Simulation summary

CsSrGa4H4 [P2/m] / GGA-PBEsol / mean distance d_avg of the 6 nearest atoms from the Sr site: 2.483 Å